Simulation summary

We ran r2SCAN+rVV10 on the reaction Si-O + H2 → Si-H + H-O of one molecule with one Si-O bond in amorphous SiO2 of ordinary density, built by bond switching (at one 1.62 Å bond picked as typical, with the attacked Si bonded to 4 O, and the leaving O to 2 Si at an angle of 127° to the bond, at the transition state) (remark: the glass is a bond-switching model) and found that its imaginary wavenumber ν̃‡ with the spectator glass atoms fixed is 853 cm^-1, its separation between the Si under attack and the departing O is 1.85 Å, its Si···H separation of the attacked centre and the guest molecule's attacking atom is 1.67 Å, its internuclear distance r between the attacking and transferred H atoms of the molecule is 1.20 Å and its separation between the departing oxygen and the hydrogen being transferred is 1.10 Å.
When a B atom (bonded to 4 H, and to Si of the surface) of intact adsorbed BH3 on Si0.5Ge0.5(100)-(2×1), with one H on each dimer atom (coverage 0.82 per nm²) is calculated with r2SCAN ΔSCF on r2SCAN+rVV10 geometries (remark: not checked against measurements; one random arrangement of the alloy), the B 1s XPS peak shift in binding energy, referenced to B with 3 bonded H neighbours in BH3 vapour is -4.86 eV, the initial-state contribution to the boron 1s chemical shift from boron with 3 bonded hydrogen neighbours in BH3 vapour is -1.20 eV and the core-hole screening part of the B 1s CLS relative to B coordinated to 3 H in an isolated BH3 molecule is -3.66 eV.
We ran r2SCAN+rVV10 on one N2 molecule in amorphous Na2Si2O5 (at one cell's lowest site, centred 2.92 Å from the nearest atom of the undisturbed glass, closest contact N to Na 2.46 Å, at rest) (remark: a learned potential made the glass; bonds of the glass change) and found that its q_Bader(molecule) is -0.03 e, its molecular bond distance d_mol is 1.111 Å, its greatest distance moved by any atom of the glass is 1.44 Å and its strain energy of the glass network is 0.05 eV.
We ran ωB97X-D3(BJ) on the gas-phase reaction between ScCl3 and SiHCl yielding the insertion product Sc(SiHCl2)Cl2 and found that its internuclear separation of the reacting Sc–Cl bond in the first reactant is 2.27 Å, its Mayer bond order of the reacting Sc-Cl bond in the first reactant is 1.09 and its net charge on the Sc atom in reactant 1 by Hirshfeld partitioning is 0.70 e.